harmonic transition-state theory on rev-vdW-DF2 run on H atom transfer from adsorbed CH3NH to the Si-terminated Mo3Si(110) surface, leaving CH3N* (remark: this method missed its lab check on barriers) finished: log10 of the forward rate constant in s⁻¹ (200 °C) = 0.5, log10 of the forward rate constant in s⁻¹ (300 °C) = 2.8, log10 of the forward rate constant in s⁻¹ (400 °C) = 4.4, log10 of the backward rate constant in s⁻¹ (300 °C, per site at unit coverages) = 4.5
ωB97M-V/C-PCM//B3LYP-D4 run on the aqueous oxidation of the Si-Si bond of SiH3-SiH3 (a cluster model of silicon) by peracetic acid with HF, 3 further explicit waters, etchant at 1 mol/L, its parts already together, one-step oxidation (remark: this method missed its lab check) finished: Gibbs energy barrier at 25 °C (largest rise from the reactants or any minimum reached first) = 127.8 kJ/mol, log10 of the Eyring rate per bond in s⁻¹ (25 °C, 1 mol/L of preassociated etchant) = -9.6
harmonic transition-state theory on r²SCAN+rVV10//rev-vdW-DF2 run on CH3OH(ads) → CH3O(ads) + H(ads) on Mo(110) at a PhEt precoverage of 1.7 nm⁻², 1.75 nm² cell, PhEt: ethylbenzene (remark: the same calculation in rev-vdW-DF2 missed its lab check on clean surfaces' barriers; the search may have missed a lower arrangement of the layer) finished: log10 of the forward rate constant in s⁻¹ (200 °C) = 12.7, log10 of the forward rate constant in s⁻¹ (300 °C) = 12.7, log10 of the forward rate constant in s⁻¹ (400 °C) = 12.7, log10 of the backward rate constant in s⁻¹ (300 °C, per site at unit coverages) = -2.4
r²SCAN + one-dimensional multiphonon theory with HSE06 coupling run on α-quartz SiO2, Pb dopant on a Si site, total spin moment of 0 μB in the 0 charge state and 1 μB in the -1 charge state (remark: depends on where the coupling is taken; such values missed their lab check badly, and real capture can be far faster) finished: direct multiphonon capture cross-section at 300 K (electron capture at charge 0) = 1e-19 cm²
ωB97M-V//ωB97X-D3(BJ) run on gaseous GeF4, name: germanium tetrafluoride finished: change in the cation's energy on relaxing from the neutral's geometry = -1.03 eV, change in the anion's energy on relaxing from the neutral's geometry = -1.25 eV
r²SCAN on r²SCAN+rVV10 geometries run on amorphous Zr2Al2O7, reaction Al-O + NH3 → Al-NH2 + H-O of one molecule with one Al-O bond, at one 1.78 Å bond picked as typical, with the attacked Al bonded to 5 O, and the leaving O to 2 Al and 1 Zr at angles of 95° and 136° to the bond (remark: the same calculation in r2SCAN+rVV10 missed its lab check on reaction energies; a learned potential made the glass; other bonds change too; the search is unsure in glasses with a metal; the attacked bond doesn't fully break; includes a lasting rearrangement of the glass) finished: reaction energy (from the free gas and the empty glass, negative if favourable) = 1.75 eV
optB88-vdW//r²SCAN+rVV10 run on clean C54-TiSi2(001), full inhibitor layer of 3-hexyne (bound by hexyne → C6H9* + H*), lateral cell area 1.57 nm², 2.6 molecules per square nanometre (remark: r2SCAN+rVV10 missed its lab check on layers' densities and losses; the slab has a lower form) finished: mean reaction energy per molecule = -2.23 eV, reaction energy of putting back the most weakly held molecule = -2.37 eV
r²SCAN+rVV10 run on GaN in the flat-layer P6_3/mmc-type hexagonal structure (planarity imposed), with Mg on 16.7% and Si on 16.7% of cation sites, zero stress, one Ga32Mg8Si8N48 special quasirandom structure (SQS) finished: effective coordination number of Ga = 3.8, mean bond length of Ga = 1.957 Å, effective coordination number of Mg = 4.5, mean bond length of Mg = 2.079 Å, effective coordination number of Si = 3.8, mean bond length of Si = 1.798 Å
DD-RSH-CAM run on alpha-Al2O3, P dopant on an Al site (remark: a charge may not be stable; the host's gap may be too wide) finished: transition level above valence band (-2/-3) = 8.29 eV, transition level below conduction band (-2/-3) = 1.69 eV, transition level above valence band (-3/-4) = 8.45 eV, transition level below conduction band (-3/-4) = 1.53 eV
BEEF-vdW on rev-vdW-DF2 geometries run on unfunctionalized Cu2O(111), ordered monolayer of the carboxylic acid C13H26O2 (R-COOH → RCOO* + H*, R = dodecyl, H* on a surface anion) (remark: this kind of calculation missed its lab check; a non-stoichiometric surface may be more stable; at one density or more, not every molecule is bonded to the surface; at one density or more, protons moved, so the layer isn't quite the equation's product; at one density or more, includes a rearrangement of the surface) finished: packing density with the lowest energy per molecule (out of 3.23 and 4.84) = 3.23 molecules/nm²
r²SCAN + SOC run on tetragonal Hf2Au (space group I4/mmm, No. 139), DFT-r2SCAN optimised crystal structure finished: product ρλ of resistivity and mean free path (constant mean free path, along a) = 19.3 ×10⁻¹⁶ Ω m², product ρλ of resistivity and mean free path (constant mean free path, along c) = 32.5 ×10⁻¹⁶ Ω m², product ρλ of resistivity and mean free path (constant mean free path, from the conductivity's mean over directions) = 22.3 ×10⁻¹⁶ Ω m²
HSE06 ΔSCF run on amorphous HfO2 on amorphous InGaZnO4, Hf atom (bonded to 5 O at 1.96 to 2.12 Å; 2.9 Å from the defect's centre; 2.2 Å into the amorphous HfO2 from the interface) at an O vacancy with added H (charge +3; 0.2 Å into the amorphous InGaZnO4 from the interface) in a stack (remark: atoms' shifts narrowly missed their lab check; one small model of the interface; includes a wider rearrangement of the stack; atoms move off their sites; the passivant doesn't stay bonded at the defect; the frozen core made Hf's shifts 21% too large in test molecules) finished: core-level Hf 4f binding-energy shift (relative to the mean line inside the amorphous HfO2 without the defect) = 0.21 eV
DFT-HSE06 run on Mo on W's site in free-standing monolayer 2H-WSe2 (remark: a lower bound, as the guest's own compounds aren't counted; not checked against measurements) finished: formation energy when neutral (W-rich, with Mo from bcc Mo) = -0.38 eV, formation energy when neutral (Se-rich, with Mo from bcc Mo) = -2.33 eV
ωB97M-V//ωB97X-D3(BJ) run on gas-phase elimination of an atomic fluorine anion from SOF2⁻ to leave SOF (remark: not checked against measurements) finished: dissociation energy at 0 K = 1.79 eV
DFT-HSE06 run on HfSiO4 (space group I41/amd), vacancy of O next to a vacancy of Si, charge -3, spin 1/2, about Cs symmetry, nucleus: O with 1 Si at 1.62 Å and 2 Hf at 2.14 to 2.24 Å, 2.14 Å from the atom with the most spin finished: principal ¹⁷O hyperfine value (smallest in size) = -35.4 MHz, principal ¹⁷O hyperfine value (middle in size) = -35.9 MHz, principal ¹⁷O hyperfine value (largest in size) = -40.4 MHz, core-polarization part of the isotropic ¹⁷O hyperfine coupling = 0.29 MHz
HSE06 on r²SCAN+rVV10 geometries run on a stack of α-In2Se3-type Ga2Se3 (fourfold side down), α-In2Se3-type Ga2Se3 (fourfold side down) and α-In2Se3-type Ga2Se3 (fourfold side up) (bottom to top) in AbBcA BaAcB AcBbA stacking, sites lettered from the bottom, anions in capitals (remark: not checked against measurements) finished: calculated band gap = 0.59 eV
ωB97X-D3(BJ) run on pre-reaction complex of the gas-phase ligand exchange RhCl(CO)2 + Si2H6 → RhH(CO)2 + SiH3SiH2Cl, calculated as a singlet finished: Rh-Cl distance (bond that the reaction breaks) = 2.32 Å, Rh-Cl Mayer bond order (bond that the reaction breaks) = 0.92, Si-H distance (bond that the reaction breaks) = 1.91 Å, Si-H Mayer bond order (bond that the reaction breaks) = 0.28, Rh-H distance (bond that the reaction forms) = 1.59 Å, Rh-H Mayer bond order (bond that the reaction forms) = 0.68
r²SCAN+rVV10 run on OH-terminated β-Ga2O3(010) (5.8 terminal and 5.8 bridging groups per nm²) after exchange of 0.7 OH groups per nm² for chlorine, 1.37 nm² surface cell finished: number of broken back bonds in the cell = 0.0
RPBE on r²SCAN geometries run on Mo2C (space group Pbcn), Al migration by the vacancy mechanism, on Mo's site, paired with a vacancy of Mo, axes a < c < b (remark: not checked against measurements; activation energies built on it missed their lab check) finished: migration barrier (along [101]) = 2.57 eV, upper bound on the migration barrier (within the (010) plane) = 2.67 eV, upper bound on the migration barrier (in all three dimensions) = 2.67 eV, top of the highest hop in which the guest moves (above the lowest guest-vacancy pair) = 2.36 eV
DD-RSH-CAM run on AlSb (space group F-43m), interstitial Si (remark: a lower state may be missing; a charge may not be stable; this method missed its lab check on levels) finished: emission width at 300 K (hole capture at charge 0) = 0.29 eV
PBE0-D3(BJ)//ωB97X-D3(BJ) run on gas-phase dissociation TaCl(NMe2) → TaCl + NMe2 (remark: not checked against measurements; a ground state's spin is unsure) finished: bond dissociation energy at 0 K = 4.30 eV
optB88-vdW//rev-vdW-DF2 run on adlayer of hfac on Ir(211), 1.82 nm² cell, hfac: hexafluoroacetylacetonate (remark: not checked against measurements; a forced packing, past saturation) finished: mean formation energy per adsorbate (3.3 per nm², against H2O(g), CH4(g), HF(g) and H2(g)) = 8.47 eV, mean formation energy per adsorbate (3.8 per nm², against H2O(g), CH4(g), HF(g) and H2(g)) = 9.18 eV
a collision-limit estimate on ωB97M-V//PBE0-D3(BJ) run on gas-phase reaction W(NtBu)2(OiPr)2 → W(NtBu)2(OiPr) + OiPr (remark: not checked against measurements) finished: log10 of an upper bound on the high-pressure rate constant in s⁻¹ (200 °C) = -25.5, log10 of an upper bound on the high-pressure rate constant in s⁻¹ (300 °C) = -17.3, log10 of an upper bound on the high-pressure rate constant in s⁻¹ (400 °C) = -11.5
CCSD(T)//ωB97X-D3(BJ) run on the gas-phase dissociative ionization e⁻ + GeH2MeCl → GeH2Me⁺ + Cl + 2 e⁻ (remark: not checked against measurements) finished: thermochemical threshold energy at 0 K = 11.56 eV
scalar-relativistic CCSD(T) run on free pair of neutral titanium and selenium atoms, b = 0 trajectory on the lowest electronic state found, as a function of relative translational energy (remark: not checked against measurements; less sure, as one determinant describes the pair poorly) finished: distance of closest approach (at 100 eV) = 1.030 Å
DFT-r2SCAN run on ferroelectric orthorhombic HfO2, interstitial W (remark: the spin is unsure; a lower state may be missing) finished: unpaired electrons (charge 0) = 0.0, local moment on the W atom (charge +5, in its PAW sphere) = 0.64 μB, local moment on the W atom (charge +4, in its PAW sphere) = 1.35 μB, local moment on the W atom (charge +3, in its PAW sphere) = 2.03 μB, local moment on the W atom (charge +1, in its PAW sphere) = 0.71 μB
HSE06 ΔSCF on r²SCAN geometries run on a-InGaZnO4 cooled at a rate of 3 × 10¹² K/s, In atom (neighbours O at 2.00, 2.06 and 2.23 Å; H at 1.83 Å; nearest metal Zn at 3.24 Å; 1.83 Å from the defect) at an O vacancy holding one H (charge +1; as H on metal; the missing O was bonded to 2 In and 1 Zn; nearest metals Zn at 2.1 Å, In at 2.1 Å, In at 2.1 Å, Ga at 3.0 Å and Zn at 3.5 Å) (remark: not checked against measurements; a learned potential made the glass; without the cell's charged background, about 0.2 eV higher per unit of positive charge) finished: core-level In 3d binding-energy shift (relative to its element's mean in the defect-free film) = 0.47 eV
r²SCAN ΔSCF on r²SCAN+rVV10 geometries run on clean c-TaN(100) with a distorted structure, surface Ta atom (bonded to 5 N, and to Cl of the adsorbate; 0.6 Å below the adsorbate-free surface's top heavy atom; one of 2 alike) beside intact adsorbed AlCl3, surface concentration Γ = 0.65 nm⁻² (remark: its lab check passed, but had no case like this; the thin slab distorts; the surface is metastable, as it has a lower form; the slab is probably too thin, so it may be 0.4 eV off; its calibration, in a metal, may not carry over) finished: core-level Ta 4f7/2 binding energy (from the Fermi level, calibrated to one measured line) = 23.91 eV
DFT-PBEsol run on cubic Mo3Ni2N (space group P4132, No. 213), DFT-r2SCAN optimised crystal structure finished: product ρλ of resistivity and mean free path (constant mean free path) = 38.3 ×10⁻¹⁶ Ω m²
r²SCAN+rVV10 run on initially bare Si0.5Ge0.5(100), with buckled dimers (p(2×2)), after adsorbing 16.3 F per nm², 1.23 nm² surface cell (remark: a rebuilt layer, which a real surface needn't reach; one random arrangement of the alloy) finished: number of broken back bonds in the cell = 15
scalar-relativistic Hartree-Fock run on free pair of neutral iridium and platinum atoms, classical trajectories on the repulsive branch of the lowest potential curve found, at the stated c.m. energy (remark: not checked against measurements) finished: momentum-transfer cross section (at 100 eV) = 5.49 Å², momentum-transfer cross section (at 300 eV) = 3.70 Å², momentum-transfer cross section (at 1000 eV) = 2.25 Å², momentum-transfer cross section (at 3000 eV) = 1.33 Å²
rev-vdW-DF2//r²SCAN+rVV10 run on otherwise H-passivated Ge(001)-2×1 surface, reaction Cl* + H* → HCl(g) (recombinative desorption; both atoms leave one Ge atom) with both atoms from the first of two neighbouring top atoms that aren't dimerised (GeH-Cl and SnH-H), 2.56 nm² surface cell (remark: r2SCAN+rVV10 missed its lab check on barriers) finished: activation barrier = 1.65 eV, reverse barrier (from the adsorbed products) = 0.87 eV